Computed values

Crystal  Space group  Functional  Remark  Result
monoclinic AlMnLi2N4  Pc  r2SCAN  -  crystal density 2.93 g/cc; energy relative to the most stable decomposition products 261 meV atom⁻¹; E_coh 4.19 eV/atom
hexagonal CrLiSe2  P6_3/mmc  r2SCAN  -  crystal density 4.69 g/cc; E_coh 3.59 eV/atom
HfTa5C3O  R-3m  r2SCAN+rVV10  -  crystal density 13.93 g/cc; energy relative to the most stable decomposition products 84 meV atom⁻¹; E_coh 8.58 eV/atom; DOS at EF 0.18 per eV per atom
orthorhombic ScTl3F6  Imm2  r2SCAN  -  magnetic moment per atom 0.00 μ_B/atom
monoclinic PaTlOBr4  C2/m  rev-vdW-DF2  -  atomic volume 30.8 A^3/atom
orthorhombic CoKRb2F6  Immm  r2SCAN+U  -  crystal density 3.71 g/cc
monoclinic Co2Na2K3F12  Cm  r2SCAN+U  -  ΔHf -2.61 eV/atom
monoclinic VMgNaO4  Pc  r2SCAN  -  calculated VBM–CBM gap 4.21 eV
orthorhombic BaMnF4 (barium manganese tetrafluoride)  Cmc2_1  r2SCAN+rVV10  -  magnetic moment per atom 0.00 μ_B/atom
orthorhombic MnCuKS2  Cccm  r2SCAN  -  ΔHf -1.03 eV/atom
tetragonal Be2Ni4Mn4P  P4/nmm  r2SCAN+rVV10  the magnetic order is undecided  magnetic moment per atom 0.31 μ_B/atom
hexagonal AuLiCl2  P6_3/mmc  HSE06  -  calculated VBM–CBM gap 3.92 eV